First-principles data

crystal, symmetry, case, theory, remark, direction-averaged surface stress (tensile positive) [N/m]
TiNbIr2, P4/mmm, "(100)-oriented surface, terminated by half a layer of Ir, with TiNb beneath", r2SCAN meta-GGA, -, 2.9
cubic YSn3, -, "(100)-oriented surface, terminated by half a layer of Sn, with YSn beneath", r2SCAN meta-GGA, -, 2.0
V3Al2C, P4132, "(100) surface, ending in half a plane of VC over Al", r2SCAN meta-GGA, -, 1.7
C4H14Br4N2Pb, P-1, "(112)-oriented surface, terminated by 2 Br, with H7Br beneath", r2SCAN+rVV10, -, 0.0
CdI2-type SnSe2, -, "(01-13)-oriented surface, Se-terminated, with Sn beneath", r2SCAN+rVV10, -, 0.4
half-Heusler TaCoSn, F-43m, "(100) surface, ending in half a plane of Co over TaSn", r2SCAN meta-GGA, -, 2.7
BaZnCl4, Pbcn, "(010)-oriented surface, terminated by 2 Cl, with Ba beneath", r2SCAN+rVV10, -, 0.5
Nb6InSb, Pm-3, "(100)-oriented surface, terminated by half a layer of Nb2Sb, with Nb beneath", r2SCAN meta-GGA, -, 1.5
fcc In, -, "(110)-oriented surface, In-terminated, with In beneath", r2SCAN meta-GGA, -, 0.5
Ni3Sn, Pmmn, "(001)-oriented surface, Sn-terminated, with Ni beneath", r2SCAN meta-GGA, -, 3.2
ErPS, Pnma, "(100)-oriented surface, P-terminated, with ErS beneath", r2SCAN meta-GGA, 4f levels left out, 1.0
Sc4TeSe, P21/m, "(100) surface, ending in Sc over Sc and Se", r2SCAN meta-GGA, -, -0.2
ThPtIn, P-62m, "(10-10)-oriented surface, Th-terminated, with Pt beneath", r2SCAN meta-GGA, -, 1.7
YAl2, Fd-3m, "(110)-oriented surface, terminated by half a layer of Al, with YAl beneath", r2SCAN meta-GGA, -, 0.8
Zr2Se, Pnnm, "(100) surface, ending in Se over Zr", r2SCAN meta-GGA, -, 1.2
TaIrSi, Pnma, "(001)-oriented surface, Ir-terminated, with Si beneath", r2SCAN meta-GGA, -, 4.0
BaRuZn2Ga, P4/mmm, "(100)-oriented surface, terminated by half a layer of BaZn, with RuZnGa beneath", r2SCAN meta-GGA, -, 1.2
C12H6Br2Cu2FeN8, C2/c, "(001)-oriented surface, H-terminated, with H beneath", r2SCAN+rVV10, -, -0.4
SrMgAu2Ga2, P-3m1, "(0001) surface, ending in half a plane of Sr over Ga", r2SCAN meta-GGA, -, 0.0
Nb3VSe6, P6_322, "(10-10)-oriented surface, terminated by half a layer of Nb2Se4, with Nb2VSe4 beneath", r2SCAN meta-GGA, -, 0.0
Ca2AuSi2, C2/m, "(20-1)-oriented surface, Si-terminated, with Ca beneath", r2SCAN meta-GGA, -, 1.0
Ti4Ge3Si, P2_1/m, "(001)-oriented surface, Ge-terminated, with Ti beneath", r2SCAN meta-GGA, -, 2.5
SrZn2F6, P-31m, "(10-10)-oriented surface, terminated by 2 F, with Zn beneath", r2SCAN meta-GGA, -, 0.5
AgHg2BS4, Pmn2_1, "(010)-oriented surface, terminated by 2 S, with 2 Hg beneath", r2SCAN meta-GGA, -, 0.3